triclinic C8H15NO6 in P1 by r²SCAN → r2SCAN gap without the coupling 3.84 eV
monoclinic Na2CaPuCl8 in P2/m by r²SCAN+U → other spins edge below the valence band top 0.01 eV, other spins edge above the conduction band bottom 1.06 eV